Calculated properties

DFT-r2SCAN gives Ba2Au4AlSi3 (P-4m2) a principal EFG component V_zz at the Ba site of 3.54 ×10²¹ V/m², a (V_xx − V_yy)/V_zz at the Ba site of 0.69, a Ba quadrupolar coupling constant C_Q (absolute value) of 20.2 MHz, a highest NQR transition frequency for Ba of 10.9 MHz, a principal EFG component V_zz at the Al site of -1.79 ×10²¹ V/m² and a (V_xx − V_yy)/V_zz at the Al site of 0.00.
DFT-r2SCAN predicts that ZnInGaS₄ (I-4) has a modulus of rigidity of 24.6 GPa, a Young's modulus of 62.3 GPa, a ν of 0.27, a volumetric mass density of 3.94 g/cm^3, an incompressibility K of 44.1 GPa and a universal elastic anisotropy index of 1.1.
r²SCAN+rVV10 gives CaY2Se4 (Cmcm) a splitting of the top two valence bands of 0.15 eV.
r²SCAN+rVV10 gives Eu₂SiTe₂S₂ (P2₁/m) a volume magnetization μ_0M of 0.87 T and a degree of spin polarisation at the Fermi energy of 84 %.
DFT-r2SCAN predicts that Mg3Pt12In (P4/mmm) has an ε_2 at 0.5 eV excluding the intraband (Drude) term of 59, an ε_2 at 0.75 eV excluding the intraband (Drude) term of 36, an ε_2 at 1 eV excluding the intraband (Drude) term of 33, an ε_2 at 1.25 eV excluding the intraband (Drude) term of 36, an ε_2 at 1.5 eV excluding the intraband (Drude) term of 31 and an ε_2 at 2 eV excluding the intraband (Drude) term of 33.
r²SCAN shifted to the HSE06 gap gives Ca₂SnO₄ (dicalcium stannate) (Pbam) a refractive index along the a axis at 589 nm of 1.90, a refractive index n_b at 589 nm of 1.88 and a n_c(589 nm) of 1.91.
DFT-r2SCAN gives Ba2CuSbO6 (I4/mmm) a CIELAB lightness L* of 63, a CIELAB red-green coordinate a* of -9, a b* value of 42 and a CIELAB chroma C* of 43.
r²SCAN+U gives SrFe2O4 (P21/m) a heat of formation of -2.14 eV atom⁻¹.